Calculated properties

DFT (PBEsol) predicts that Y3Ge6N11 (P4bm) (+1.5% biaxial strain in the (001) plane) has a calculated smallest direct gap of 2.666 eV.

DFT (PBE) predicts that an atomically thin sheet of AgPb₄O₄Cl has a calculated smallest direct gap of 2.943 eV.

B3LYP gives ordered LiCl₀.₅Br₀.₅ (P3m1, No. 156) a calculated smallest direct gap of 6.801 eV.

DFT-LDA gives MgBe₂N₂ (P3̄m1, No. 164) a calculated smallest direct gap of 5.484 eV.

DFT-LDA gives GaAsP₂S₆ (R3, No. 146) (with the lattice vectors of GaAsP₂Se₆) a calculated smallest direct gap of 0.997 eV.

HSE06@PBE gives K₂Na₃Ag₃Se₄ (Cm, No. 8) (biaxially strained by +2% in the (001) plane) a calculated smallest direct gap of 1.818 eV.

HSE06 hybrid DFT gives Zn₂PCl (P3m1, No. 156) (biaxially strained by +1.5% in the (0001) plane) a calculated smallest direct gap of 0.482 eV.

HSE06@PBE gives MgHgS2 (P-4m2) (-1.2% biaxial strain in the (001) plane) a calculated smallest direct gap of 2.124 eV.

HSE06@PBE gives tetragonal perovskite KNbO₃ (biaxially strained by -2.4% in the (001) plane) a calculated smallest direct gap of 4.539 eV.

GLLB-SC gives ordered Ge₁.₅Sn₁.₅N₄ (P6̄, No. 174) (10 GPa) a calculated smallest direct gap of 2.164 eV.

DFT (PBE) gives 3R-AgAlO₂ (-1.2% strain applied along the [0001] axis) a calculated smallest direct gap of 2.905 eV.

B3PW91 gives InAl₂P₃ (P3m1, No. 156) a calculated smallest direct gap of 3.156 eV.